Simulation summary

Within ωB97M-V/SMD//B3LYP-D4, the second intermediate in the aqueous cleavage of the Si-O bond of SiF3-OB(OH)3⁻ (a cluster model of borosilicate glass) by OH⁻ (3 further explicit waters, etchant at 1 mol/L, associative path; at this point: adduct) (remark: continuum solvation is poor at so high a charge) is found to have a Si(central)–O(leaving) Wiberg index of 0.60, an IAO partial charge of the central Si of 1.93 e and a net atomic charge of the leaving O from IAO population analysis of -0.91 e.
Within ωB97M-V/SMD//B3LYP-D4, the second transition state in the aqueous cleavage of the Si-O bond of Si(OH)F2-OH by HF (3 further explicit waters, etchant at 1 mol/L, associative path; at this point: H transfer) is found to have a Si(central)–O(leaving) Wiberg index of 0.61, an IAO partial charge of the central Si of 2.02 e and a net atomic charge of the leaving O from IAO population analysis of -0.79 e.
the first intermediate in the aqueous cleavage of the Si-O bond of Si(OSiH3)2(CH3)-OSiH3 (a cluster model of a low-k organosilicate) by water (3 further explicit waters, in pure water, associative path; at this point: adduct) was studied in ωB97M-V/SMD//B3LYP-D4, where its Si(central)–O(leaving) Wiberg index equals 0.51, its IAO partial charge of the central Si equals 1.77 e and its net atomic charge of the leaving O from IAO population analysis equals -1.01 e.
Within ωB97M-V/SMD//B3LYP-D4, the second transition state in the aqueous cleavage of the Si-O bond of Si(OH)3-OAl(OH)2(H2O) (a cluster model of a silicate of Al) by acid hydrolysis with H3O⁺ (3 further explicit waters, etchant at 1 mol/L, associative path; at this point: H transfer) is found to have a Si(central)–O(leaving) Wiberg index of 0.42, an IAO partial charge of the central Si of 1.89 e and a net atomic charge of the leaving O from IAO population analysis of -0.85 e.
Within ωB97M-V/SMD//B3LYP-D4, the third intermediate in the aqueous cleavage of the Si-O bond of Si(OSiH3)2F-OSiH3 (a cluster model of SiO2) by water (helped by NH3) (3 further explicit waters, etchant at 1 mol/L, associative path; at this point: adduct) is found to have a Si(central)–O(leaving) Wiberg index of 0.35, an IAO partial charge of the central Si of 1.91 e and a net atomic charge of the leaving O from IAO population analysis of -0.85 e.
the second transition state in the aqueous cleavage of the Si-O bond of Si(CH3)(OH)2-OSi(OH)3 (a cluster model of a low-k organosilicate) by HF2⁻ (3 further explicit waters, etchant at 1 mol/L, associative path; at this point: H transfer) was studied in ωB97M-V/SMD//B3LYP-D4, where its Si(central)–O(leaving) Wiberg index equals 0.39, its IAO partial charge of the central Si equals 1.83 e and its net atomic charge of the leaving O from IAO population analysis equals -0.93 e.
Within ωB97M-V/SMD//B3LYP-D4, the second transition state in the aqueous cleavage of the Si-O bond of Si(OH)2-O in the ring Si(OH)2O(SiH2O)2 (a cluster model of strained SiO2) by water (helped by H3PO4) (3 further explicit waters, etchant at 1 mol/L, associative path; at this point: H transfer) is found to have a Si(central)–O(leaving) Wiberg index of 0.69, an IAO partial charge of the central Si of 1.87 e and a net atomic charge of the leaving O from IAO population analysis of -1.01 e.
the first activated complex formed when an aqueous HF₂⁻ ion breaks the silicon–oxygen bond of the SiO₂ model compound Si(OH)₂F-OSiH₃ (3 further explicit waters, etchant at 1 mol/L, associative path; at this point: Si-F forms) was studied in ωB97M-V/SMD//B3LYP-D4, where its Si(central)–O(leaving) Wiberg index equals 0.71, its IAO partial charge of the central Si equals 1.96 e, its net atomic charge of the leaving O from IAO population analysis equals -1.02 e and its Si-F Wiberg bond order (forming bond) equals 0.18.
Within ωB97M-V/SMD//B3LYP-D4, the first transition state in the aqueous cleavage of the Si-O bond of Si(OH)3-OTi(OH)3 (a cluster model of a silicate of Ti) by H3PO4 (3 further explicit waters, etchant at 1 mol/L, associative path; at this point: Si-O forms) is found to have a Si(central)–O(leaving) Wiberg index of 0.70, an IAO partial charge of the central Si of 1.89 e, a net atomic charge of the leaving O from IAO population analysis of -0.86 e and a Si-O Wiberg bond order (forming bond) of 0.25.
Within ωB97M-V/SMD//B3LYP-D4, the intermediate in the aqueous cleavage of the Si-O bond of Si(OSiH3)2(SiH3)-OSiH3 (a cluster model of silicon's native oxide) by acid hydrolysis with H3O⁺ (3 further explicit waters, etchant at 1 mol/L, associative path; at this point: adduct) is found to have a Si(central)–O(leaving) Wiberg index of 0.40, an IAO partial charge of the central Si of 1.46 e and a net atomic charge of the leaving O from IAO population analysis of -0.85 e.
Within ωB97M-V/SMD//B3LYP-D4, the second intermediate in the aqueous cleavage of the Si-O bond of Si(OSiH3)F2-OSiH3 (a cluster model of SiO2) by HF with H3O⁺ (3 further explicit waters, etchant at 1 mol/L, its parts already together, associative path; at this point: adduct) is found to have a Si(central)–O(leaving) Wiberg index of 0.44, an IAO partial charge of the central Si of 2.02 e and a net atomic charge of the leaving O from IAO population analysis of -0.85 e.
Within ωB97M-V/SMD//B3LYP-D4, the third intermediate in the aqueous cleavage of the Si-O bond of Si(OSiH3)F2-OSiH3 (a cluster model of SiO2) by H2F3⁻ (3 further explicit waters, etchant at 1 mol/L, associative path; at this point: adduct) is found to have a Si(central)–O(leaving) Wiberg index of 0.38, an IAO partial charge of the central Si of 1.96 e and a net atomic charge of the leaving O from IAO population analysis of -0.85 e.
Within ωB97M-V/SMD//B3LYP-D4, the first intermediate in the aqueous cleavage of the Si-O bond of SiF3-OSi(OH)2F (a cluster model of SiO2) by acid hydrolysis with H3O⁺ (3 further explicit waters, etchant at 1 mol/L, associative path; at this point: adduct) is found to have a Si(central)–O(leaving) Wiberg index of 0.67, an IAO partial charge of the central Si of 2.06 e and a net atomic charge of the leaving O from IAO population analysis of -1.03 e.
the first transition state in the aqueous cleavage of the Si-O bond of Si((CH2)3NH2)(OH)2-OSiH3 (a cluster model of a low-k film or a silane's monolayer) by HF2⁻ (3 further explicit waters, etchant at 1 mol/L, associative path; at this point: Si-F forms) was studied in ωB97M-V/SMD//B3LYP-D4, where its Si(central)–O(leaving) Wiberg index equals 0.63, its IAO partial charge of the central Si equals 1.79 e, its net atomic charge of the leaving O from IAO population analysis equals -1.03 e and its Si-F Wiberg bond order (forming bond) equals 0.21.
Within ωB97M-V/SMD//B3LYP-D4, aqueous Si(CH3)2(CH2OC(O)(C(CH3)(=CH2)))-OCH3 (reactant, before attack at the bond written as a dash) is found to have a Si(central)–O(leaving) Wiberg index of 0.74, an IAO partial charge of the central Si of 1.57 e, a net atomic charge of the leaving O from IAO population analysis of -0.75 e, a HOMO energy of -9.614 eV and a LUMO eigenvalue (state may have diffuse character) of 0.782 eV.
Within ωB97M-V/SMD//B3LYP-D4, the third transition state in the aqueous cleavage of the Si-O bond of Si(CH2Cl)(OH)2-OSiH3 (a cluster model of a low-k film or a silane's monolayer) by water (3 further explicit waters, in pure water, associative path; at this point: Si-O breaks) is found to have a Si(central)–O(leaving) Wiberg index of 0.20, an IAO partial charge of the central Si of 1.80 e and a net atomic charge of the leaving O from IAO population analysis of -0.86 e.
Within ωB97M-V/SMD//B3LYP-D4, aqueous Si(CH2SiH3)(OH)2-OSiH3 (before any attack on the bond shown by the dash) is found to have a Si(central)–O(leaving) Wiberg index of 0.72, an IAO partial charge of the central Si of 1.86 e, a net atomic charge of the leaving O from IAO population analysis of -1.02 e, a HOMO energy of -10.760 eV and a LUMO eigenvalue (state may have diffuse character) of 0.750 eV.
Within ωB97M-V/SMD//B3LYP-D4, the first intermediate (IM1) of the aqueous Si(OSiH₃)(OH)₂-OH + HF reaction (Si–O cleavage, SiO₂ cluster model) (3 further explicit waters, etchant at 1 mol/L, associative path; at this point: adduct) is found to have a Si(central)–O(leaving) Wiberg index of 0.67, an IAO partial charge of the central Si of 1.91 e, a net atomic charge of the leaving O from IAO population analysis of -0.88 e and a bond order (Wiberg) of the new Si–F linkage of 0.48.
the second transition state in the aqueous cleavage of the Si-O bond of Si(OH)3-OH by acid hydrolysis with H3O⁺ (3 further explicit waters, etchant at 1 mol/L, associative path; at this point: Si-O breaks and H transfer) was studied in ωB97M-V/SMD//B3LYP-D4, where its Si(central)–O(leaving) Wiberg index equals 0.33, its IAO partial charge of the central Si equals 1.91 e and its net atomic charge of the leaving O from IAO population analysis equals -0.70 e.
the first intermediate in the aqueous cleavage of the Si-O bond of Si(OH)F2-OSiH3 (a cluster model of SiO2) by HF2⁻ with NH4⁺ (3 further explicit waters, etchant at 1 mol/L, its parts already together, associative path; at this point: adduct) was studied in ωB97M-V/SMD//B3LYP-D4, where its Si(central)–O(leaving) Wiberg index equals 0.66, its IAO partial charge of the central Si equals 2.00 e and its net atomic charge of the leaving O from IAO population analysis equals -1.02 e.
the first transition state in the aqueous cleavage of the Si-O bond of Si(OH)3-OZr(OH)3 (a cluster model of a silicate of Zr) by F⁻ (3 further explicit waters, etchant at 1 mol/L, associative path; at this point: Si-F forms) was studied in ωB97M-V/SMD//B3LYP-D4, where its Si(central)–O(leaving) Wiberg index equals 0.62, its IAO partial charge of the central Si equals 1.91 e, its net atomic charge of the leaving O from IAO population analysis equals -0.84 e and its Si-F Wiberg bond order (forming bond) equals 0.21.
the second intermediate in the aqueous cleavage of the Si-O bond of Si(OH)3-OSiH3 (a cluster model of SiO2) by HF with HCl (3 further explicit waters, etchant at 1 mol/L, its parts already together, associative path; at this point: adduct) was studied in ωB97M-V/SMD//B3LYP-D4, where its Si(central)–O(leaving) Wiberg index equals 0.33, its IAO partial charge of the central Si equals 1.93 e, its net atomic charge of the leaving O from IAO population analysis equals -0.83 e and its bond order (Wiberg) of the new Si–F linkage equals 0.54.
the second intermediate in the aqueous cleavage of the Si-O bond of SiF3-OGe(OH)3 (a cluster model of SiGe's oxide) by water (helped by H3PO4) (3 further explicit waters, etchant at 1 mol/L, associative path; at this point: adduct) was studied in ωB97M-V/SMD//B3LYP-D4, where its Si(central)–O(leaving) Wiberg index equals 0.58, its IAO partial charge of the central Si equals 1.95 e and its net atomic charge of the leaving O from IAO population analysis equals -0.98 e.
Within ωB97M-V/SMD//B3LYP-D4, the first intermediate in the aqueous cleavage of the Si-O bond of Si(OH)2-O in the ring Si(OH)2O(SiH2O)4 (a cluster model of SiO2) by water (3 further explicit waters, in pure water, associative path; at this point: adduct) is found to have a Si(central)–O(leaving) Wiberg index of 0.58, an IAO partial charge of the central Si of 1.88 e and a net atomic charge of the leaving O from IAO population analysis of -1.03 e.
the second intermediate in the aqueous cleavage of the Si-O bond of Si(OH)2F-OH by HF2⁻ (3 further explicit waters, etchant at 1 mol/L, associative path; at this point: adduct) was studied in ωB97M-V/SMD//B3LYP-D4, where its Si(central)–O(leaving) Wiberg index equals 0.41, its IAO partial charge of the central Si equals 1.97 e and its net atomic charge of the leaving O from IAO population analysis equals -0.73 e.
Within ωB97M-V/SMD//B3LYP-D4, the intermediate in the aqueous cleavage of the Si-O bond of Si(OCH3)2(CH2OC(O)(C(CH3)(=CH2)))-OCH3 by OH⁻ (3 further explicit waters, etchant at 1 mol/L, associative path; at this point: adduct) is found to have a Si(central)–O(leaving) Wiberg index of 0.52, an IAO partial charge of the central Si of 1.72 e and a net atomic charge of the leaving O from IAO population analysis of -0.74 e.
the fourth transition state in the aqueous cleavage of the Si-O bond of Si(OH)2-O in the ring Si(OH)2O(SiH2O) (a cluster model of strained SiO2) by OH⁻ (3 further explicit waters, etchant at 1 mol/L, associative path; at this point: Si-O breaks) was studied in ωB97M-V/SMD//B3LYP-D4, where its Si(central)–O(leaving) Wiberg index equals 0.29, its IAO partial charge of the central Si equals 1.87 e and its net atomic charge of the leaving O from IAO population analysis equals -1.06 e.
Within ωB97M-V/SMD//B3LYP-D4, the intermediate in the aqueous cleavage of the Si-O bond of Si(OH)2-O in the ring Si(OH)2O(SiH2O)3 (a cluster model of SiO2) by HF2⁻ (3 further explicit waters, etchant at 1 mol/L, associative path; at this point: adduct) is found to have a Si(central)–O(leaving) Wiberg index of 0.64, an IAO partial charge of the central Si of 1.90 e, a net atomic charge of the leaving O from IAO population analysis of -1.01 e and a bond order (Wiberg) of the new Si–F linkage of 0.44.
the intermediate formed during Si–O scission of Si(OH)₃-OSi(OH)F₂ (SiO₂ model cluster) by OH⁻ in water (3 further explicit waters, etchant at 1 mol/L, associative path; at this point: adduct) was studied in ωB97M-V/SMD//B3LYP-D4, where its Si(central)–O(leaving) Wiberg index equals 0.50, its IAO partial charge of the central Si equals 1.87 e and its net atomic charge of the leaving O from IAO population analysis equals -1.04 e.
Within ωB97M-V/SMD//B3LYP-D4, the first activated complex formed when an aqueous OH⁻ ion breaks the silicon–oxygen bond of the SiO₂ model compound Si(OSiH₃)(OH)F-OSiH₃ (3 further explicit waters, etchant at 1 mol/L, associative path; at this point: Si-O forms) is found to have a Si(central)–O(leaving) Wiberg index of 0.72, an IAO partial charge of the central Si of 1.97 e, a net atomic charge of the leaving O from IAO population analysis of -1.02 e and a Si-O Wiberg bond order (forming bond) of 0.10.
Within ωB97M-V/SMD//B3LYP-D4, the fourth transition state in the aqueous cleavage of the Si-O bond of SiF3-OAs(OH)2 (a cluster model of arsenic-doped oxide) by OH⁻ (3 further explicit waters, etchant at 1 mol/L, associative path; at this point: H transfer) is found to have a Si(central)–O(leaving) Wiberg index of 0.39, an IAO partial charge of the central Si of 1.94 e and a net atomic charge of the leaving O from IAO population analysis of -0.77 e.
the fourth transition state in the aqueous cleavage of the Si-O bond of Si(NH2)3-OSiH3 (a cluster model of silicon oxynitride) by water (3 further explicit waters, in pure water, associative path; at this point: Si-O forms) was studied in ωB97M-V/SMD//B3LYP-D4, where its Si(central)–O(leaving) Wiberg index equals 0.63, its IAO partial charge of the central Si equals 1.76 e, its net atomic charge of the leaving O from IAO population analysis equals -1.03 e and its Si-O Wiberg bond order (forming bond) equals 0.15.